Simulation summary

formula & space group & case & theory & remark & quadrupole coupling eQVzz/h of ¹¹⁵In [MHz] & net spin on the atom (in its Voronoi cell) [electrons] \\
\hline
bixbyite diindium trioxide & - & aluminum substituting for indium next to nitrogen substituting for oxygen (AlIn–NO), charge 0, spin 1/2, on the In site with 6 O at a mean 2.18 Å, about C1 symmetry, nucleus: In with 1 N at 2.16 Å and 5 O at 2.16 to 2.24 Å, 2.16 Å from the atom with the most spin & DD-PBE0 on HSE06 geometries & - & -176 & -0.006 \\
indium gallium zinc oxide & P2/m & tungsten substituting for indium next to a zinc monovacancy (WIn–VZn), Ga and Zn ordered in rows, charge 0, spin 1/2, on the In site with 6 O at a mean 2.19 Å, about C1 symmetry, nucleus: In with 6 O at 2.14 to 2.24 Å, 3.34 Å from the atom with the most spin & r²SCAN on HSE06 geometries & sensitive to the k-mesh & 187 & 0.012 \\